Formula; Symmetry; System; Functional; Remark; Result
Ga3NPAs; #8; S_As defect (site 1 of 2), on 1 of 6 sublattice sites; DFT (LDA); -; average DOS within approximately ±0.4 eV of the Fermi level 0.093 states/eV per atom
Fe6Ga4Si5Ge3; #38; -; hybrid DFT (HSE06); doubtful: it includes the strain energy of another functional's geometry; formation energy referenced to the Cmcm phases of Fe3Ga2Si4 and Fe3Ga2Ge4 88.62 meV per atom
MoIr3; #194; La_Mo defect, on 1 of 6 sublattice sites; rMS-RPBEl; -; average DOS within approximately ±0.4 eV of the Fermi level 0.561 states/eV per atom
CdHgZn2TeSe3; #6; -; PET-MAD-S 1.6 (machine-learned potential); -; "modulus of rigidity (Hill average) 18.44 GPa; Young's modulus E in the Hill approximation 49.11 GPa; highest Γ-point phonon frequency of the simulation cell 196.0 1/cm; formation energy referenced to the Pm phases of CdHgZn2Te4 and CdHgZn2Se4 22.83 meV per atom; isotropic Poisson ratio (VRH) 0.331; longitudinal wave velocity of the polycrystalline aggregate 3.451 km s⁻¹"
ScZnIn; #186; (11-20) face, slab thickness = 4.5 Å; HISS; -; work function Φ 4.16 eV
CaCuAl; -; (100) thin film, approximately 14 Å thick, indexed in the ordered unit cell, with Pt on the outermost Cu sites; DFT (r2SCAN); -; work function Φ 4.06 eV
magnesium orthogermanate; #55; -; MACE-MPA-0 (machine-learned potential); -; formation energy per atom -2.41 eV/atom
Ir3Co; #187; (11-20) face, slab thickness = 5.4 Å; MACE-MPA-0 (machine-learned potential); -; E_surf 2.73 J m⁻²
Ca3Ir2B; #15; (110) face, slab thickness = 12.2 Å; r²SCAN+SOC; -; average DOS within approximately ±0.2 eV of the Fermi level 0.386 states/eV per atom
rubidium permanganate; #62; (001) face, slab thickness = 3.8 Å; hybrid DFT (HSE06); -; ionization potential (IP) 8.40 eV
Sc3HfCu2; #99; -; DFT (PBEsol); -; "a-axis lattice constant 3.165 Å; length of lattice vector c 11.22 Å; crystal density 6.508 g/cm3; mean distance to the closest neighbouring atom 2.779 Å; separation of the closest pair of atoms 2.758 Å"
InNiO3; Pnma; -; DFT (r2SCAN); -; "degree of spin polarisation around E_F 98.94 %; highest spin moment of any atom 0.969 μ_B"
SrNiF4; -; (010) thin film, thickness: approx. 7 Å, indexing: ordered cell; hybrid DFT (HSE06); not the ground state; electron affinity χ 2.46 eV
Mg2ScZn; #99; -; HSEsol; -; "average DOS within approximately ±0.2 eV of the Fermi level 0.495 states/eV per atom; average v_F 5.778 10⁵ m/s"
Ca2Pt2Sn; #71; (100) face, slab thickness = 8.9 Å; DFT (r2SCAN); -; E_surf 1.01 J m⁻²
SrZnOTe; #36; (100) face, slab thickness = 8.5 Å; r²SCAN+rVV10; -; calculated bandgap 2.62 eV
Al2Se5; #12; 2D sheet, N = 4 layers; HSE06+D3; -; energy of cleavage 0.20 J m⁻²
La26As13Te12Br; #146; -; DFT (r2SCAN); -; average DOS within approximately ±0.4 eV of the Fermi level 0.505 states/eV per atom
LaCrS3; #62; (001) face, slab thickness = 6.5 Å; GAM; doubtful: it includes the strain energy of another functional's geometry; E_surf 0.62 J m⁻²
YCo2AlC; #63; Rh_Co defect, on 1 of 12 sublattice sites; DFT (r2SCAN); -; ΔE_sub -0.88 eV
KNa4I5; Immm; Cs substituting for K, 1 in 5; PET-OMAD-S (machine-learned potential); -; ΔE_sub 0.16 eV
ordered Hf0.5Zr0.5O; #150; -; DFT (r2SCAN); -; formation energy per atom -2.85 eV/atom
U2Co2Al; #127; Mn_Co defect, on 1 of 12 sublattice sites; hybrid DFT (HSE06); doubtful: it includes the strain energy of another functional's geometry; ΔE_sub 1.08 eV
CoPt5; #189; (10-10) face, slab thickness = 12.3 Å; WC; -; work function Φ 5.24 eV